Calculated properties

Neutral antisite Zn on the Se sublattice (site 1 of 3) in trigonal Cd2Zn4S3Se3 in P3m1, trigonal (48-atom cell, from the pure elements) was studied in optB88-vdW (remark: doubtful: it includes the strain energy of another functional's geometry), where its energy of formation equals 4.8 eV. A sheet of monoclinic Sn2Ge2S3Se5 in Pm, monoclinic (2 layers) was studied in PBEsol+D3(BJ) (remark: doubtful), where its electron affinity equals 5.7 eV. A neutral Ba vacancy (20-fold site) in monoclinic Ba3Au2In7 in C2/m, monoclinic (36-atom cell) was studied in r²SCAN, where its DOS within ~0.4 eV of E_F equals 0.457 states/eV per atom. A (100) slab of tetragonal RaBe2P2 in I4/mmm, tetragonal (5.6 Å film) was studied in r²SCAN, where its surface energy γ equals 0.9 J/m².